{"compound": "h-BN", "space_group": "P63/mmc", "system": "N on B's site next to N on B's site, at the measured lattice, charge -1, spin 1/2, about C1 symmetry, nucleus: B with 3 N at 1.46 to 1.49 Å, 2.5 Å from the atom with the most spin", "method": "DD-PBE0 on HSE06 geometries", "remark": "a lower, rearranged state exists", "a_iso(¹¹B) [MHz]": 10.6, "axial part b of the boron-11 hyperfine tensor (where A∥ = a + 2b) [MHz]": 1.68, "e²qQ/h for ¹¹B [MHz]": 3.00, "spin density integrated over the atom's Voronoi cell [electrons]": 0.014}